Simulation summary

compound; theory; remark; adatom-surface atom exchange rate per path at 25 °C [s⁻¹]; adatom-surface atom exchange rate per path at 100 °C [s⁻¹]; adatom-surface atom exchange rate per path at 250 °C [s⁻¹]; adatom-surface atom exchange rate per path at 400 °C [s⁻¹]
single Pt atom adsorbed on Ni(110); transition-state theory on RPBE; "the same calculation in r2SCAN+rVV10 missed its lab check on barriers; the prefactor is assumed, and may be tenfold off"; 9500; 420000; 3.2e+07; 3.4e+08
single Au atom adsorbed on Cu(100); transition-state theory on RPBE with r²SCAN+rVV10's prefactor; "the same calculation in r2SCAN+rVV10 missed its lab check on barriers; the prefactor is assumed, and may be tenfold off"; 0.015; 10; 18000; 1.1e+06